1. beta-trisilicon tetranitride [P63/m, no. 176], As atom occupying a Si lattice site (As_Si), charge 0, spin 1/2, about Cs symmetry, nucleus: Si with 4 N at 1.68 to 1.73 Å, 3.02 Å from the atom with the most spin, mean of 2 alike: DD-PBE0 on HSE06 geometries (remark: this charge is never the stable one) Voronoi spin population of the atom 0.023 electrons
2. first-order saddle point on the gas-phase ligand-exchange pathway from Al(CH3)2Cl + Si2H6 to AlH(CH3)Cl + CH3SiH2SiH3, reaction path with spin multiplicity 1: ωB97X-D3(BJ) length of the forming Si–C bond 2.26 angstrom, forming-bond Si-C Mayer BO 0.53
3. gas-phase reaction BHEt2 → BEt2 + H: a collision-limit estimate on r2SCAN-D4//PBE0-D3(BJ) (remark: not checked against measurements) log10 of the upper limit to the high-pressure-limit rate constant (s⁻¹) at 200 °C -28.7, log10 of the upper limit to the high-pressure-limit rate constant (s⁻¹) at 300 °C -20.7, log10 of the upper limit to the high-pressure-limit rate constant (s⁻¹) at 400 °C -15.1
4. 4H-carborundum, Ga atom occupying a C lattice site (Ga_C), 4H, hexagonal carbon site, -1 charge state, defect density 1e20 cm⁻³, electron-phonon scattering neglected: PBEsol (partly with r2SCAN force constants) + T-matrix and Boltzmann transport (remark: the same calculation in r2SCAN missed its lab check on dopants that give free carriers) average phonon-defect scattering rate at 2 THz due to the mass difference only 0.40 ns⁻¹, average phonon-defect scattering rate at 3 THz due to the mass difference only 2.6 ns⁻¹, average phonon-defect scattering rate at 4 THz due to the mass difference only 12 ns⁻¹, average phonon-defect scattering rate at 6 THz due to the mass difference only 190 ns⁻¹, average phonon-defect scattering rate at 8 THz due to the mass difference only 90 ns⁻¹, average phonon-defect scattering rate at 12 THz due to the mass difference only 63 ns⁻¹
5. hydroxylated tetragonal SrTiO3(001), SrO-ended, with 3.3 OH that bridge two Sr and 3.3 lattice OH per nm², etch step *Sr + *OH + HF(g) + H2O(g) → *Sr-F + H2O(g) + H2O(g) (HF turning OH into H2O, with H2O as the proton's relay, with its F going to Sr), A = 1.21 nm² per surface cell: ωB97M-V//r2SCAN+rVV10 (remark: not checked against measurements; a higher saddle may lie on the way; the saddle covers only a later part of the step; the saddle may be that of another motion; the surface is metastable, as it has a lower form) reaction barrier with respect to the path's starting point 0.05 eV, ETS − E_separated reactants -2.33 eV, Ea,overall (largest rise from any state to a later one, incl. desorption) 1.61 eV
6. HfSiO4 (hafnium(IV) silicate) [I41/amd, no. 141], P atom occupying a Si lattice site (P_Si), spin magnetic moments of 1 and 0 μB in charge states -2 and -3, respectively: r2SCAN (remark: one charge is never the lowest (negative U); it has rearranged away from the named sites) mass-weighted displacement ΔQ between charge states -2 and -3 9.10 amu^½ Å, maximum ionic displacement between the -2 and -3 charge states 1.07 angstrom
7. single Rh atom on S-deficient freestanding monolayer 1T-SnS2, with a closest pair of S atoms removed from the top and bottom surfaces: RPBE on r2SCAN+rVV10 geometries (remark: not checked against measurements) out-of-plane migration barrier through the layer from the landing site 1.93 eV
8. dissociation of adsorbed CH3CH into adsorbed CH2CH and H on Mo/Si-terminated tetragonal MoSi2(110): harmonic transition-state theory on rev-vdW-DF2 (remark: this method missed its lab check on barriers) log10 of the forward rate constant in s⁻¹ at 200 °C 7.3, log10 of the forward rate constant in s⁻¹ at 300 °C 8.2, log10 of the forward rate constant in s⁻¹ at 400 °C 8.9, log10 of the site-normalized backward rate constant in s⁻¹ at unit coverages, 300 °C 8.7
9. amorphous In-Ga-Zn oxide (In:Ga:Zn = 1:1:2), In atom (bonded to 6 O; 3.74 Å from the defect) at an O vacancy (charge +2; the missing O was bonded to 1 In, 1 Ga and 2 Zn; nearest metals Zn at 1.7 Å, In at 2.3 Å, Ga at 2.5 Å, Zn at 3.1 Å and Zn at 3.3 Å): r2SCAN (remark: such values missed their lab check, which had only other elements; a learned potential made the glass; includes a lasting rearrangement of the glass) indium-115 quadrupolar coupling C_Q 74 MHz, asymmetry ηQ of the quadrupole coupling tensor 0.33
10. amorphous In-Ga-Zn oxide (In:Ga:Zn = 4:2:3), O atom (bonded to 1 In, 1 Ga and 2 Zn; 3.87 Å from the defect) at interstitial H (charge +1; as a hydroxyl; nearest metals Zn at 2.5 Å, Zn at 2.5 Å, In at 2.5 Å, Ga at 2.8 Å and Ga at 2.8 Å): LAK on r2SCAN geometries (remark: such values missed their lab check; a learned potential made the glass) electric quadrupole coupling constant C_Q of the O-17 nucleus 1.45 MHz
11. free-standing ZrO2 slab (parent phase: polar orthorhombic Pca21, orientation: (111), cation layers: 5), c-axis polarization, per 46 Å² cell: 1 extra F⁻ on the positive side, 1 F in place of O on the negative side: r2SCAN+rVV10 (remark: not checked against measurements) specific surface energy (mean of both faces, relative to the crystal and free HF and H2O at 0 K) 1.00 J m⁻², relative energy (references: monoclinic P21/c bulk, free HF and free H2O, 0 K) 319.5 meV per cation, ΔE_bulk of the parent phase relative to the m-phase (P21/c) 34.8 meV per cation, reaction energy ΔEr of the bare film with HF, releasing H2O, per pair of charges placed on the faces (negative if exothermic) -3.382 eV, E_vac at the face with positive polarisation charge referenced to E_vac at the face with negative polarisation charge 0.35 eV, ionisation potential shift relative to the clean slab (measured from the bulk valence band maximum, averaged over the two faces) -0.08 eV
12. Ru(0001) with a quarter monolayer of atomic oxygen adsorbed at hcp hollows in a (2×2) arrangement, S atom (in SH; bonded to H, and to 3 Ru of the surface) of the adsorbed product of the step H2S → SH* + H* (H2S dissociates at a bond to H), 0.99 nm⁻² coverage: r2SCAN+rVV10 (remark: the product may have lower forms) sulfur–hydrogen bond length 1.42 angstrom, length of the shortest bond from sulfur to surface ruthenium 2.35 angstrom, d_max(S–Ru_surf) 2.59 angstrom, Δz above the uppermost heavy atom of the adsorbate-free surface 0.7 angstrom
13. amorphous SiO2 with 4.1 OH/nm², reaction O-H* + MoCp2H2 → O-MoH(C5H5)2* + H2 (MoCp2H2 = bis(cyclopentadienyl)dihydridomolybdenum) at a full inhibitor layer of (dimethylamino)trimethylsilane (bound by SiMe3(NMe2) + H* → SiC3H9* + C2H7N; 2.8 per nm²), less one molecule per cell,, lateral cell area 1.45 nm², under 10 Pa of gas: transition-state theory on HSE06-D3(BJ)//r2SCAN+rVV10 (remark: not checked against measurements; a spectator ligand has slipped on or left its metal; one patch of a glass that a learned potential made; the slab has a lower form; with estimated vibrations) Arrhenius activation energy of the reaction from the adsorbed state at 250 °C 2.64 eV, base-10 logarithm of the unimolecular rate constant from the adsorbed state in s⁻¹ at 250 °C -12.7, decadic logarithm of the reverse reaction rate constant, k in s⁻¹, at 250 °C -5.6, log10 of the reaction probability at 250 °C -23.0
14. *BH3 + *F → *BH2 + *HF on Mo(111): r2SCAN+rVV10//rev-vdW-DF2 (remark: not checked against measurements) reaction energy at infinite separation of the adsorbed species 1.28 eV
15. CuPtAsS2 [Cmc21, no. 36], r2SCAN cell and atomic positions, with b > c > a: r2SCAN + Boltzmann transport with a constant mean free path (remark: not checked against measurements; its Fermi surface is small, so slight doping could change this greatly; it has a gap, or nearly one, in some functional, so may be no metal) three-axis-averaged transverse orbital Δρ/ρ(0) at Bℓ = 100 T nm (ℓ the mean free path) 3.1 %, three-axis-averaged transverse orbital Δρ/ρ(0) at Bℓ = 1000 T nm (ℓ the mean free path) 220 %, longitudinal orbital MR ratio [ρ(B) − ρ(0)]/ρ(0) at Bℓ = 100 T nm, three-axis mean 0.053 %, longitudinal orbital MR ratio [ρ(B) − ρ(0)]/ρ(0) at Bℓ = 1000 T nm, three-axis mean 0.62 %
16. gas-phase reaction Be(NEt2)2 → Be(NHEt)(NEt2) + C2H4: transition-state theory on r2SCAN-D4//PBE0-D3(BJ) (remark: not checked against measurements) common logarithm of the unimolecular rate coefficient in the high-pressure limit (s⁻¹), 200 °C -17.5, common logarithm of the unimolecular rate coefficient in the high-pressure limit (s⁻¹), 300 °C -12.0, common logarithm of the unimolecular rate coefficient in the high-pressure limit (s⁻¹), 400 °C -8.2
17. In-Ga-Zn oxide (amorphous, 1:4:1 metal atomic ratio), In atom (bonded to 5 O; 2.01 Å from the defect) at an O vacancy (charge 0; the missing O was bonded to 1 In and 2 Ga; nearest metals Ga at 1.6 Å, Ga at 1.7 Å, In at 2.0 Å, Ga at 3.0 Å and Ga at 3.3 Å): HSE06 on r2SCAN geometries (remark: such values missed their lab check, which had only other elements; a learned potential made the glass; the sign means little, as η is near 1) indium-115 quadrupolar coupling C_Q -181 MHz
18. In-Ga-Zn oxide (amorphous, 5:1:3 metal atomic ratio), Ga atom (bonded to 4 O; 3.58 Å from the defect) at an O vacancy (charge 0; the missing O was bonded to 1 Ga and 2 Zn; nearest metals Ga at 1.6 Å, Zn at 1.7 Å, Zn at 1.8 Å, In at 3.0 Å and Ga at 3.4 Å): r2SCAN (remark: not checked against measurements; a learned potential made the glass; with the core hole its sign may differ) Ga 1s binding energy shift without final-state effects, relative to the Ga average in the defect-free film -0.28 eV, initial-state gallium 1s core-electron binding energy minus that of the same atom without the defect -0.09 eV
19. the aqueous equilibrium [VO2(OH)2]⁻ + C3H4O4 ⇌ [VO2(C3H2O4)(H2O)]⁻ + H2O, ligand, in any protonation state: malonate: PBE0-D3(BJ)/SMD//B3LYP-D4 with 12 explicit outer waters (remark: not checked against measurements, and ωB97M-V/SMD's mean absolute error on binding constants is 1.8 log units) log K value for the reaction at 25 °C 0.7
20. gas-phase dissociation GaMe(OH)2⁺ → GaMe(OH) + OH⁺: ωB97M-V//ωB97X-D3(BJ) (remark: not checked against measurements) reaction energy for dissociation at 0 K 7.41 eV
21. K4Au7Ge2 [R-3m, no. 166], r²SCAN geometry: r2SCAN + spin-orbit coupling + Boltzmann transport with a constant relaxation time (remark: the same calculation in r2SCAN missed its lab check on Hall coefficients for a constant mean free path) ordinary RH at 295 K (H ∥ a, low-field limit, negative if electron-like) -2.27 ×10⁻¹⁰ m³/C, ordinary part of the weak-field Hall coefficient at 295 K for H//c (RH < 0 if electron-like) -26.9 ×10⁻¹⁰ m³/C, direction-averaged initial slope dρ_H/dB of the ordinary Hall resistivity at 295 K (negative if electron-like) -10.5 ×10⁻¹⁰ m³/C
22. AlCl3 on O-capped TiN(111), one full O layer on the next layer's N sites, undissociated, 1.08 molecules/nm²: rev-vdW-DF2 (remark: an idealized termination; a bond of the surface opens) shortest Cl_ads–Ti_surf bond distance 2.35 angstrom
23. gaseous RuI4, name: ruthenium tetraiodide: ωB97M-V//ωB97X-D3(BJ) (remark: not checked against measurements; unsure, as CCSD(T) disagrees) vertical ionization energy 8.54 eV
24. O-decorated interface (8.1 O/nm²) between two L1_2-phase Al3Sc(111) crystals, layers listed bottom to top, parallel close-packed rows, the two electrodes aligned: r2SCAN + Landauer transport (remark: this method missed its lab check on sharp joins of pure metals; an idealized interface; a lower structure may exist) AR 2.27 fΩ m², average probability of electron reflection 55.0 %, Landauer conductance per unit area 0.2428 ×10¹⁵ S/m²